First-principles data

| Formula | Space group | Case | Functional | Remark | Result |
|---|---|---|---|---|---|
| (0001)-oriented beta-Si3N4 with surface concentrations of 6.0 NH2/nm2 and 6.0 NH/nm2 | - | reaction B-N-H* + Ti(NMe2)4 → B-N-Ti(NMe2)3* + HNMe2 (next cycle's ligand exchange; following N-H* + BCl3 → N-BCl2* + HCl and then N-BCl2* + NH3 → N-BCl(NH2)* + HCl and then N-BCl(NH2)* + NH3 → N-B(NH2)2* + HCl; the grafted B is bonded to one NH of the surface), periodic cell with a 1.50 nm² cross section | RPBE//r2SCAN+rVV10 | r2SCAN+rVV10 missed its lab check on barriers | activation barrier (from the adsorbed state) 1.16 eV; transition-state energy (relative to the separated reactants) 1.59 eV; reverse barrier (from the adsorbed products) 1.05 eV; overall barrier (largest rise from any state to a later one, desorption included) 1.59 eV |
| gas-phase reaction MoOF4 + Si(OCH3)(OSiH3)3 → Mo(OSi(OSiH3)3)(CH3O)F4 | - | second reactant: a molecular model of a methoxy group; surface modeled: silica | PBE0-D3(BJ)//ωB97X-D3(BJ) (ωB97X-V for some structures) | not checked against measurements | reaction enthalpy at 298 K -29.0 kJ/mol |
| hydroxylated α-cristobalite SiO2(101) with 4.9 single silanols per nm² | - | reaction O-H* + SbI3 → O-SbI2* + HI (first ligand exchange), 1.63 nm² slab cell | transition-state theory on ωB97M-V//r2SCAN+rVV10 with a CCSD(T) cluster correction | r2SCAN+rVV10 missed its lab check on barriers; a higher saddle may lie on the way | log10 of the rate constant of crossing the barrier in s⁻¹ (from the adsorbed state, 300 °C) 2.5; log10 of the rate constant of crossing the barrier in s⁻¹ (from the adsorbed state, 400 °C) 3.9 |
| the reaction Al(EtCp)Cl* → AlCl* + (EtCp)* on Al/Co-terminated CoAl(110) | - | - | harmonic transition-state theory on optB88-vdW//rev-vdW-DF2 | the same calculation in rev-vdW-DF2 missed its lab check on barriers; an adsorbate's ring lies on the surface, and has nearly left its metal | log10 of the forward rate constant in s⁻¹ (200 °C) 8.2; log10 of the forward rate constant in s⁻¹ (300 °C) 9.1; log10 of the forward rate constant in s⁻¹ (400 °C) 9.7 |
| elementary step SiF2I2* → SiF2I* + I* at the Si/Ti-terminated (0001) surface of Ti5Si3 | - | - | harmonic transition-state theory on r2SCAN+rVV10//rev-vdW-DF2 | the same calculation in rev-vdW-DF2 missed its lab check on barriers; run without spin, with rev-vdW-DF2's change with spin added; the program warned about an electronic state; it probably has a faster way to split | log10 of the backward rate constant in s⁻¹ (300 °C, per site at unit coverages) -6.6; log10 of the reaction probability per collision from the gas (300 °C) 0.0 |
| In-Ga-Zn oxide (amorphous, 5:1:6 metal atomic ratio) | - | Zn atom (bonded to 4 O; 3.23 Å from the defect) at interstitial H (charge -1; as H on metal; nearest metals Zn at 1.6 Å, In at 2.0 Å, Zn at 2.4 Å, Zn at 2.6 Å and Zn at 3.2 Å) | HSE06 on r2SCAN geometries | such values missed their lab check; a learned potential made the glass; usually not the lowest form at this charge; includes a lasting rearrangement of the glass | quadrupole coupling C_Q of ⁶⁷Zn 22.6 MHz |
| GaF3(01-12) with one added GaF3 unit | - | reaction Ga* + 3 F* + 2 Si(CH3)3(OCH3)(g) → GaF(OCH3)2(g) + 2 SiF(CH3)3(g) at the added Ga atom (originally bonded to 6 F), 2.01 nm² cell | ωB97M-V//r2SCAN+rVV10 | r2SCAN+rVV10 missed its lab check on which materials etch | overall reaction energy per atom removed 2.24 eV |
| O at an interstitial site in amorphous InGaZnO4 formed by cooling at 270 K/ps | - | at a site where it rests at charge 0 as a peroxide ion, with O bonded to Zn at 2.01 Å, Zn at 2.05 Å, In at 2.34 Å, and O bonded to Zn at 2.06 Å, Ga at 2.14 Å | HISS | a learned potential made the glass; not checked against measurements, and a related check on crystals missed; a single hole may be bound too weakly; one site in one model; a lower form of another sort isn't counted | transition level below conduction band (-1/-2) 1.86 eV; transition level above valence band (-1/-2) 1.47 eV |
| cubic NiAl (nickel monoaluminide) | Pm-3m | vacancy-mediated Re diffusion, on the Al sublattice, in a pair with one Al vacancy | RPBE on r2SCAN geometries | the same calculation in r2SCAN missed its lab check; an upper bound | activation energy of diffusion at a fixed vacancy concentration 1.61 eV |
| the reaction CH3CCHC* → CH2CCHC* + H* on Rh(100) | - | - | harmonic transition-state theory on rev-vdW-DF2 | this method missed its lab check on barriers | log10 of the forward rate constant in s⁻¹ (200 °C) 7.6; log10 of the forward rate constant in s⁻¹ (300 °C) 8.5; log10 of the forward rate constant in s⁻¹ (400 °C) 9.1; log10 of the backward rate constant in s⁻¹ (300 °C, per site at unit coverages) 5.7 |
| clean Ir(111) | - | band of the Hf-Cl stretch of Cl bonded to Hf (2 modes per cell) at the reacting site after the step HfCl4 → HfCl3* + Cl*, lateral cell size 1.0 nm² | rev-vdW-DF2 | the product may have lower forms | mean length of the stretching bonds 2.340 Å |
| monoclinic HfO2 (P21/c) with Sr on 3.12% of its metal sites, 1.56% of its O sites vacant as charge compensation and an extra 3.12% vacant without it | - | σ = 0, single SQS configuration, Hf31SrO61 | r2SCAN+rVV10 | - | effective coordination number of Sr 5.1; mean bond length of Sr 2.444 Å; effective coordination number of Hf 6.4; mean bond length of Hf 2.121 Å; effective coordination number of O 3.4; mean bond length of O 2.124 Å |
| initially clean rutile GeO2(110) with 2.8 adsorbed HF molecules per nm² | - | lateral cell area of 1.07 nm² | HSE06//r2SCAN+rVV10 | sensitive to the slab's thickness | shift of the vacuum level from the unmodified surface (against the potential deep in the slab) -0.21 eV |
| wurtzite GaN | P63mc | As on N's site next to Mn on Ga's site, charge -1, spin 5/2, about C3v symmetry, nucleus: Ga with 4 N at 1.90 to 1.96 Å, 3.23 Å from the atom with the most spin, mean of 6 alike | DD-PBE0 on HSE06 geometries | - | quadrupole coupling eQVzz/h of ⁶⁹Ga -15.5 MHz; net spin on the atom (in its Voronoi cell) 0.010 electrons |
| AlCl3 adsorbed on Al-terminated RuAl(100) precovered with 1.9 tmm per nm² | - | 1.07 nm² cell, tmm: trimethylenemethane | r2SCAN+rVV10//rev-vdW-DF2 | the same calculation in rev-vdW-DF2 missed its lab check on clean surfaces | adsorption energy (negative if bound) -2.72 eV; change in adsorption energy from the clean surface (positive if weaker) -0.06 eV |
| HfZrO4 (hafnium zirconate) | Pc | (Y_Hf + La_Zr) complex, polar orthorhombic phase, Hf and Zr in alternate (001) planes, charge -1, spin 1/2, about C1 symmetry, nucleus: Hf with 7 O at 2.02 to 2.27 Å, 4.01 Å from the atom with the most spin | PBEsol on HSE06 geometries | this charge is never the stable one | net spin on the atom (in its Voronoi cell) 0.008 electrons |
| EtSH adsorbed on Si(100)-(2×1), with one Br on each dimer atom | - | molecular adsorption, coverage 0.85 nm⁻² | HSE06-D3//r2SCAN+rVV10 | not checked against measurements | adsorption energy (negative if bound) -0.34 eV |
| single Ni impurity in organosilicate low-k glass (SiCOH) with one methyl group for each three Si | - | mean of per-cell minimum-energy sites | r2SCAN+rVV10 on r2SCAN geometries | not checked against measurements; the glass is a bond-switching model | transition level above valence band (+2/+1) 1.25 eV; transition level above valence band (+1/0) 3.46 eV; transition level above valence band (0/-1) 5.15 eV |
| nickel at the coherent Rh(111)//Ru(0001) interphase boundary | - | 1 solute per 0.75 nm², 1:1 surface unit cell match, twist angle 0°, Ru strain -0.6% and -0.6% | RPBE | not checked against measurements; an idealized interface, with no sites tried inside the Ru | segregation energy from a substitutional site in bulk Rh (negative if bound) (most stable site) -0.03 eV |
| bare Ta(110) | - | C atom (in C5H12AlO; bonded to 2 H and Al, and to 3 Ta of the surface) of reacted AlMe2(OiPr) (split into C5H12AlO (on Ta) and H (on Ta)), coverage 0.81 per nm² | RPBE ΔSCF on r2SCAN+rVV10 geometries | not checked against measurements; other products may be lower | core-level C 1s binding-energy shift (relative to C bonded to 3 H and Al in gaseous AlMe2(OiPr), after adding the adsorbate-free surface's work function) -1.48 eV |
| reaction Al(CH3CH(CH2)CH3)2* + ZrCp2Cl2* → Al(CH3CH(CH2)CH3)2Cl* + ZrCp2Cl* on Al-terminated D023-ZrAl3(110) | - | - | rev-vdW-DF2 | - | Zr-Cl distance in the transition state (breaking bond) 3.12 Å; Al-Cl distance in the transition state (forming bond) 2.59 Å; magnitude of the transition state's imaginary frequency (rigid slab) 85 cm-1; net Bader charge on the adsorbate in the transition state -1.02 e; zero-point correction to the forward barrier 0.02 eV |
| bare Ge(100), with buckled dimers (p(2×2)) | - | surface Ge atom (bonded to 3 Ge, and to N of the adsorbate; 0.5 Å below the adsorbate-free surface's top heavy atom) beside intact adsorbed trisilylamine, coverage 0.78 per nm² | PBEsol ΔSCF on r2SCAN+rVV10 geometries | its lab check passed, but had no case like this; a 3p hole stands in for the 3d one; at best metastable, as a reacted form is lower | core-level Ge 3d5/2 binding energy (from the vacuum level of the adsorbate-free surface, calibrated to one measured line) 34.22 eV; core-level Ge 3d5/2 binding-energy shift (relative to the substrate's own line) 0.40 eV |
| orthorhombic Si2CN4 (silicon carbodiimide nitride) | Aea2 | Sc_Si | r2SCAN with HSE06 band edges + a polaron self-interaction correction | this method missed its lab check on levels | zero phonon line (electron capture at charge 0) 4.42 eV; relaxation energy (electron capture at charge 0) 0.68 eV; mean phonon energy (electron capture at charge 0) 86 meV; lower bound on the Huang Rhys factor (electron capture at charge 0) 7.9; classical barrier to nonradiative capture (electron capture at charge 0) 5.12 eV; emission width at 300 K (electron capture at charge 0) 0.59 eV |
| substrate-free HfO2 film 3 cation layers thick, cut parallel to the (100) plane of the tetragonal P42/nmc crystal | - | indices defined for lattice constants 3.6, 3.6, 5.2 Å, nothing adsorbed | r2SCAN on r2SCAN+rVV10 geometries | not checked against measurements; the film left that phase as it relaxed, and what it became depends on the search | magnitude of the difference between its faces' vacuum levels 0.51 eV |